Calculated properties

Calculations on Sc4AlGaN6 (space group C2/m) with GGA-PBE yield a V/N of 11 Å^3/atom.
With MACE-MPA-0 (machine-learned potential), we obtain for ordered Ru2Si0.5Ge0.5 (space group P-6m2) a stiffness matrix element C11 of 347.4 GPa, a stiffness matrix element C12 of 366.9 GPa, a stiffness matrix element C13 of 194.4 GPa, a stiffness matrix element C33 of 359.4 GPa and a stiffness matrix element C44 of 25.95 GPa.
With rev-vdW-DF2, we obtain for FeWS3Se (space group P3m1) (under 1.5 GPa pressure) a ΔV/V of -2.895 %.
With GGA-PBE, we obtain for Ga4PAsSb2 (space group P1) (ordered, space group P1, 58% unlike pairs) a V/N of 26 Å^3/atom.
With PET-MAD-S 1.6 (machine-learned potential), we obtain for WMo2 (space group P-3m1) (+1% biaxial strain in the (0001) plane) a V/N of 16 Å^3/atom.
Calculations on BiMnS3 (space group C2/m) with rev-vdW-DF2 yield a maximum atom-resolved spin moment of 2.577 μ_B.
Calculations on AlCu (space group Pm-3m) (at 6 GPa) with DFT-LDA yield a density of states within about 0.2 eV of the Fermi energy of 0.316 states/eV per atom.
Calculations on In2GaAl3P6 (space group Cm) with DFT-LDA yield a V/N of 22 Å^3/atom.